Calculations on the recoil ejection of TiO from the surface of O-modified TiN(100) (8.4 O nm⁻² added to the bare surface) (outward-normal kick to the whole TiO group incl. shared ligands, 1 Ti-N, 3 Ti-O and 1 O-Ti bonds to the surface, Ti 0.25 Å below the highest atom, 0.71 nm² cell, 0 K) with r²SCAN molecular dynamics (remark: not checked against measurements) yield an outward kinetic energy left to the TiO once it has escaped (estimated after a recoil of 16.47 eV) of 0.40 eV and an outward kinetic energy left to the TiO once it has escaped (estimated after a recoil of 22.27 eV) of 7.05 eV.